First-principles data

[DFT (r2SCAN)] K4P2O6·4H2O (Cc): theoretical density = 2.20 g cm⁻³, energy relative to competing phases = 37 meV atom⁻¹, cohesive energy (E_coh) = 4.09 eV per atom
[r2SCAN+rVV10] TiWTe4 (Pmn21) (remark: the magnetic order is undecided): maximum on-site magnetic moment = 0.24 μ_B, spontaneous magnetization = 0.00 T, spin polarization ratio at the Fermi energy (absolute value) = 0.00 %, min(E_non-FM) − E_FM = -3 meV per magnetic atom
[RPBE] Ni6Ge3Sb(010) slab (Amm2): H adsorption energy (RPBE) = -0.25 eV, S adsorption energy (RPBE) = -0.86 eV, ΔE_H* − ΔE_S* (RPBE) = 0.62 eV
[DFT (r2SCAN)] TiBeC (P63/mmc): formation energy = -0.64 eV per atom
[DFT (r2SCAN)] Ta15C16 (Im-3m): magnetic moment per atom = 0.00 Bohr magnetons per atom
[hybrid DFT (HSE06)] Hf5Ti11O32 (I-4m2): theoretical band gap = 3.81 eV
[DFT (r2SCAN)] Cu3Ta4O12 (Im-3), (321) surface: surface energy = 1.32 J m-2
[r2SCAN+rVV10] ordered Rh2ZnSn0.5Ge0.5(112) slab (P4/mmm): vacuum work function = 4.94 eV